First-principles data

* TiIn3N4 (Pm-3m): PBE (remark: doubtful: it includes the strain energy of another functional's geometry) TiN–InN mixing energy (Fm-3m endmembers as reference) 231.0 meV/atom